DFT results

Compound	Space group	System	Theory	Remark	Result
CoN3Th2	Immm	-	r²SCAN	-	magnetic moment 0.00 Bohr magnetons per atom
CdGa4SSb4	R3m	-	HSE06+D3	-	theoretical direct band gap 0.87 eV; theoretical band gap including spin-orbit coupling 0.63 eV; D_calc 5.58 g cm⁻³; formation energy with respect to competing phases 9 meV/atom
Ge3La2MgRh4	P-4m2	(113) facet	r²SCAN	-	γ_surf 1.27 J m⁻²
La2Ni2O5	C2/c	-	HSE	-	average volume per atom 12.7 Å³ per atom
Pb3TiO5	P21/m	-	r²SCAN	-	modulus of rigidity 28 GPa; Young's modulus 70 GPa
wadeite-type O9Rb2Si3Sn	-	-	r2SCAN+rVV10	-	modulus of rigidity 50 GPa; Young's modulus 125 GPa
CuPt-ordered GaInP2	R3m	-	r²SCAN	-	D_calc 4.46 g cm⁻³; formation energy with respect to competing phases 41 meV/atom; cohesive energy per atom 3.41 eV atom⁻¹
Y16CoW7O48	P1	-	r²SCAN	-	average volume per atom 12.9 Å³ per atom
Cu3SiY2	Pmm2	(102) facet	r²SCAN	on the Cu side of (102), next to Cu and Y	adsorption energy ΔE_ads of H2 dissociated into neighboring fragments, calculated with r2SCAN -1.19 eV
CoCu3Zr4	Pmm2	-	r²SCAN	-	max. atomic moment 1.08 μB; saturation magnetization 0.00 T; absolute DOS spin polarization at E_F 0.00 %; lowest energy among non-FM spin configurations, referenced to FM -35 meV per magnetic atom
diopside (CaMgO6Si2)	C2/c	-	HSE06 with spin-orbit coupling where it matters, over all directions	-	m_e* 0.45 m₀
BaSeO3	P21/m	-	r²SCAN	-	magnetic moment 0.00 Bohr magnetons per atom